formula; space group; functional; heat of formation [eV atom⁻¹]
HfV3O9; Cc; r2SCAN+U; -2.69
Hg2ZnS3; Cc; r2SCAN+rVV10; -0.45
Ag6(TeO6)(O2); R-3; r2SCAN+rVV10; -0.41
Zr5Ni4Al; P4/m; r2SCAN; -0.47
Ba2ZnMoO6; Fm-3m; r2SCAN+rVV10; -2.67
Ho3ScO6; R-3; r2SCAN+rVV10; -3.99
Ta4CoC2; Cmcm; revTPSS; -0.56
CuTaO3; C2/m; r2SCAN; -2.28
Li2HgBi; F-43m; r2SCAN+rVV10; -0.23
half-Heusler ZrPtSn; -; HSEsol; -1.25
MgZnPtO4; Imma; r2SCAN; -1.65
Ca2TiSnO6; P21/c; r2SCAN; -2.96